[r2SCAN+rVV10] free-standing (001) slab of polar orthorhombic (Pca21) Hf0.5Zr0.5O2 with 6 cation layers, P along c, Hf and Zr ordered on alternate planes, adsorption of 1 × (Cl⁻ on the positive side, H⁺ on the negative side) per 26 Å² (remark: not checked against measurements; sensitive to the arrangement of H; the k-mesh can miss a band edge): electron affinity of the P+ face measured from the bulk E_C = 2.61 eV, EA (bulk band edge, negative polar face) = 2.19 eV
[HSE06 on r2SCAN+rVV10 geometries] substrate-free ZrO2 film 6 cation layers thick, cut parallel to the (001) plane of the monoclinic P21/c crystal, HF adsorbed on both faces, 1 per 27 Å² on each (remark: not checked against measurements; sensitive to the arrangement of H; the k-mesh can miss a band edge): average bulk-based EA of the two surfaces = 3.33 eV
[r2SCAN+rVV10] free-standing HfO2 slab (parent phase: tetragonal P42/nmc, orientation: (101), cation layers: 5), planes indexed using lattice constants 3.6, 3.6, 5.2 Å, after adsorption of 1 H2O on each face of the 45 Å² cell (remark: not checked against measurements; sensitive to the arrangement of H; the k-mesh can miss a band edge): average bulk-based EA of the two surfaces = 2.05 eV